Computed values

DFT (r2SCAN) run on BaPtCm2O5 (No. 127) finished: electrons per atom (filled shells, Cm 5f) = 7.1, band centre from the valence band top (filled shells, Cm 5f) = -1.38 eV, electrons per atom (filled shells, O 2p) = 4.9, band centre from the valence band top (filled shells, O 2p) = -3.12 eV
DFT (r2SCAN) run on Sr3Pd3Ag (No. 63) finished: electrons per atom (filled shells, Pd 4d) = 9.7, band centre from the Fermi level (filled shells, Pd 4d) = -2.61 eV, electrons per atom (filled shells, Ag 4d) = 9.9, band centre from the Fermi level (filled shells, Ag 4d) = -4.77 eV
DFT (r2SCAN) run on CaZrAs (P4/nmm) finished: electrons per atom (filled shells, Zr 4d) = 3.3, band centre from the Fermi level (filled shells, Zr 4d) = -1.51 eV, electrons per atom (filled shells, As 4s) = 1.7, band centre from the Fermi level (filled shells, As 4s) = -11.24 eV, electrons per atom (filled shells, As 4p) = 4.4, band centre from the Fermi level (filled shells, As 4p) = -3.29 eV
DFT (r2SCAN) run on SrNiRhSi2 (No. 119) finished: electrons per atom (filled shells, Ni 3d) = 8.9, band centre from the Fermi level (filled shells, Ni 3d) = -2.38 eV, electrons per atom (filled shells, Rh 4d) = 8.5, band centre from the Fermi level (filled shells, Rh 4d) = -3.40 eV, electrons per atom (filled shells, Si 3p) = 3.1, band centre from the Fermi level (filled shells, Si 3p) = -3.37 eV
DFT (r2SCAN) run on HfNbMn (Imma) finished: electrons per atom (filled shells, Hf 5d) = 3.0, band centre from the Fermi level (filled shells, Hf 5d) = -1.56 eV, electrons per atom (filled shells, Nb 4d) = 4.5, band centre from the Fermi level (filled shells, Nb 4d) = -1.88 eV, electrons per atom (filled shells, Mn 3d) = 5.6, band centre from the Fermi level (filled shells, Mn 3d) = -2.53 eV
r2SCAN+rVV10 run on K2Cr2AsSe6 (No. 12) finished: electrons per atom (filled shells, As 4p) = 2.7, electrons per atom (filled shells, Se 4p) = 4.7, band centre from the valence band top (filled shells, Se 4p) = -2.55 eV
DFT (r2SCAN) run on Ag2Zn9Ga (No. 123) finished: electrons per atom (filled shells, Ag 4d) = 9.8, band centre from the Fermi level (filled shells, Ag 4d) = -5.70 eV, electrons per atom (filled shells, Zn 3d) = 10, band centre from the Fermi level (filled shells, Zn 3d) = -7.96 eV, electrons per atom (filled shells, Ga 4s) = 1.7, band centre from the Fermi level (filled shells, Ga 4s) = -6.63 eV
DFT (r2SCAN) run on Y2Ir3PtGe4 (No. 115) finished: electrons per atom (filled shells, Y 4d) = 2.0, band centre from the Fermi level (filled shells, Y 4d) = -2.83 eV, electrons per atom (filled shells, Ir 5d) = 8.1, band centre from the Fermi level (filled shells, Ir 5d) = -3.22 eV, electrons per atom (filled shells, Pt 5d) = 8.9, band centre from the Fermi level (filled shells, Pt 5d) = -4.27 eV
r2SCAN+rVV10 run on Rb3BiS3 (P213) finished: electrons per atom (filled shells, Rb 4p) = 6.0, band centre from the valence band top (filled shells, Rb 4p) = -10.01 eV, electrons per atom (filled shells, Bi 6s) = 1.8, band centre from the valence band top (filled shells, Bi 6s) = -9.88 eV, electrons per atom (filled shells, Bi 6p) = 2.5, electrons per atom (filled shells, S 3p) = 5.0
r2SCAN+U run on Li2MnAlO4 (No. 14) finished: electrons per atom (filled shells, Mn 3d) = 5.0, band centre from the valence band top (filled shells, Mn 3d) = -3.11 eV, electrons per atom (filled shells, Al 3p) = 0.7, band centre from the valence band top (filled shells, Al 3p) = -4.18 eV, electrons per atom (filled shells, O 2p) = 5.2, band centre from the valence band top (filled shells, O 2p) = -2.97 eV
r2SCAN+rVV10 run on Ba3BiN2 (Cmcm) finished: electrons per atom (filled shells, Ba 5p) = 5.9, band centre from the valence band top (filled shells, Ba 5p) = -13.93 eV, electrons per atom (filled shells, Bi 6s) = 1.9, band centre from the valence band top (filled shells, Bi 6s) = -10.05 eV, electrons per atom (filled shells, Bi 6p) = 4.8, band centre from the valence band top (filled shells, Bi 6p) = -1.57 eV
DFT (r2SCAN) run on Ni8GaGe2 (No. 12) finished: electrons per atom (filled shells, Ni 3d) = 8.9, band centre from the Fermi level (filled shells, Ni 3d) = -1.93 eV, electrons per atom (filled shells, Ga 4s) = 1.3, band centre from the Fermi level (filled shells, Ga 4s) = -7.74 eV, electrons per atom (filled shells, Ga 4p) = 2.6, band centre from the Fermi level (filled shells, Ga 4p) = -4.12 eV
r2SCAN+U run on EuCu(SeO3)2 (No. 15) finished: electrons per atom (filled shells, Eu 5d) = 0.9, band centre from the Fermi level (filled shells, Eu 5d) = -5.15 eV, electrons per atom (filled shells, Eu 4f) = 6.6, band centre from the Fermi level (filled shells, Eu 4f) = -0.61 eV, electrons per atom (filled shells, Cu 3d) = 9.5, band centre from the Fermi level (filled shells, Cu 3d) = -3.72 eV
DFT (r2SCAN) run on Rb2KCdF5 (No. 71) finished: electrons per atom (filled shells, Rb 4p) = 6.0, band centre from the valence band top (filled shells, Rb 4p) = -8.11 eV, electrons per atom (filled shells, K 3p) = 6.0, band centre from the valence band top (filled shells, K 3p) = -11.46 eV, electrons per atom (filled shells, Cd 4d) = 9.9, band centre from the valence band top (filled shells, Cd 4d) = -4.97 eV
r2SCAN+U run on K2TlUCl6 (C2/m) finished: electrons per atom (filled shells, K 3p) = 6.0, band centre from the valence band top (filled shells, K 3p) = -14.67 eV, electrons per atom (filled shells, Tl 6s) = 1.9, band centre from the valence band top (filled shells, Tl 6s) = -5.28 eV, electrons per atom (filled shells, Tl 6p) = 0.7, electrons per atom (filled shells, U 6d) = 1.7
DFT (r2SCAN) run on Pt8Zn2Ge (No. 12) finished: electrons per atom (filled shells, Ge 4p) = 2.7, band centre from the Fermi level (filled shells, Ge 4p) = -5.16 eV